TASK on r2SCAN geometries run on ZnTe (F-43m) at 6.25% Li occupancy of the Zn site (1.1×10²¹ Li atoms per cm³), neutral dopants in a periodic supercell, lattice constants fixed at the undoped r2SCAN+rVV10 values, without SOC (remark: the same calculation in HSE06 missed its lab check) finished: calculated Eg(charged) − Eg(neutral) for the undoped host with as many holes in jellium = 0.024 eV, optical gap widening in a charged cell of the undoped host with as many holes and a uniform negative background = 0.474 eV, hole optical effective mass (undoped host, same hole concentration, jellium background) = 0.542 m_0, bare plasma frequency ωp of the pristine host at equal hole density in a uniform neutralising background = 1.68 eV
TASK on r2SCAN geometries run on InAs (F-43m) at 6.25% Ca occupancy of the In site (1.1×10²¹ Ca atoms per cm³), neutral dopants in a periodic supercell, lattice constants fixed at the undoped r2SCAN+rVV10 values, without SOC (remark: the same calculation in HSE06 missed its lab check) finished: calculated Eg(charged) − Eg(neutral) for the undoped host with as many holes in jellium = 0.024 eV, optical gap widening in a charged cell of the undoped host with as many holes and a uniform negative background = 0.595 eV, hole optical effective mass (undoped host, same hole concentration, jellium background) = 0.490 m_0, bare plasma frequency ωp of the pristine host at equal hole density in a uniform neutralising background = 1.77 eV
TASK on r2SCAN geometries run on F-43m AlSb containing 5.4×10²⁰ cm⁻³ of Ge_Sb defects (3.12% of Sb sites), neutral dopants in a periodic supercell, lattice constants fixed at the undoped r2SCAN+rVV10 values, without SOC (remark: the same calculation in HSE06 missed its lab check) finished: calculated Eg(charged) − Eg(neutral) for the undoped host with as many holes in jellium = 0.019 eV, hole optical effective mass (undoped host, same hole concentration, jellium background) = 0.410 m_0, bare plasma frequency ωp of the pristine host at equal hole density in a uniform neutralising background = 1.34 eV
TASK on r2SCAN geometries run on GaSb (F-43m) with S on 1.56% of the Sb sites (2.7×10²⁰ cm⁻³), periodic array of neutral dopants, at the undoped r2SCAN+rVV10 lattice, no spin-orbit coupling (remark: the same calculation in HSE06 missed its lab check) finished: calculated electron-induced band gap change in the pristine host (jellium model, equal carrier density) = -0.001 eV
DFT-r2SCAN run on ZnSe (F-43m) at 6.25% Br occupancy of the Se site (1.4×10²¹ Br atoms per cm³), periodic neutral impurities, r2SCAN lattice of the undoped host, spin-orbit coupling neglected (remark: the same calculation in HSE06 missed its lab check) finished: calculated electron-induced band gap change in the pristine host (jellium model, equal carrier density) = -0.029 eV
LAK on r2SCAN geometries run on Ge-doped InGaZnO4 (R3m, 4% of In sites, 4.9×10²⁰ cm⁻³), Ga/Zn layer-ordered crystal, periodic neutral dopants, pristine r2SCAN cell, no SOC (remark: the same calculation in HSE06 missed its lab check) finished: calculated electron-induced band gap change in the pristine host (jellium model, equal carrier density) = 0.006 eV, optical band gap widening (undoped host, same electron concentration, jellium background) = 0.773 eV, electron optical effective mass (undoped host, same electron concentration, jellium background) = 0.359 m_0, unscreened ħω_p (undoped host, same electron count, jellium background) = 1.37 eV
DFT-r2SCAN run on GaP (F-43m) with Cd on 3.12% of the Ga sites (7.7×10²⁰ cm⁻³), periodic array of neutral dopants, at the undoped r2SCAN lattice, no spin-orbit coupling (remark: the same calculation in HSE06 missed its lab check) finished: calculated Eg(charged) − Eg(neutral) for the undoped host with as many holes in jellium = 0.024 eV, hole optical effective mass (undoped host, same hole concentration, jellium background) = 0.458 m_0, bare plasma frequency ωp of the pristine host at equal hole density in a uniform neutralising background = 1.52 eV
HSE06 on r2SCAN geometries run on F-43m CdTe containing 4.5×10²⁰ cm⁻³ of Cl_Te defects (3.12% of Te sites), neutral dopants in a periodic supercell, lattice constants fixed at the undoped r2SCAN+rVV10 values, without SOC (remark: this method missed its lab check) finished: calculated electron-induced band gap change in the pristine host (jellium model, equal carrier density) = -0.048 eV